First-principles data

PBEsol gives the (100) facet of orthorhombic PdNiSi2 (Pmn2_1, orthorhombic) (6.8 Å slab) a workfunction of 4.7 eV.

r²SCAN gives the (010) surface of AgCuAl (Imm2) (6.3 Å film) a workfunction of 4.1 eV.